Q: What does r²SCAN on r²SCAN+rVV10 geometries give for a free-standing (110) film of 8 cation layers cut from polar orthorhombic (Pca21) ZrO2 (polar axis c, with 1 HF taken up on each face per 37 Å² cell) (remark: not checked against measurements; sensitive to the arrangement of H)?
A: The magnitude of the difference between its faces' vacuum levels is 0.00 eV.

Task: estimate the r²SCAN on r²SCAN+rVV10 geometries result for a free-standing (112) slab of tetragonal (P42/nmc) HfO<sub>2</sub> with 8 cation layers (top and bottom surfaces each with 3 HF added per 36 Å², Miller indices of the 3.6 × 3.6 × 5.2 Å cell) (remark: not checked against measurements; it may have no barrier to the lower form; sensitive to the arrangement of H; only metastable).
Answer: magnitude of the difference between its faces' vacuum levels 0.01 eV